Computed values

Sc8C3N in R-3m by r²SCAN → bulk elastic modulus 95 GPa
Mg2HgN2 in I4/mmm by r²SCAN → bulk elastic modulus 116 GPa
Nb3N2 in Immm by r²SCAN → electric field gradient V$_{zz}$ at the N site -0.66 10²¹ V/m², N quadrupolar asymmetry parameter η$_Q$ 0.34, highest nuclear quadrupole resonance frequency of nitrogen-14 0.271 MHz
Al1 In1 Sb2 in R3m, #160 by HSE06 → ΔE$_f$ -0.24 eV/atom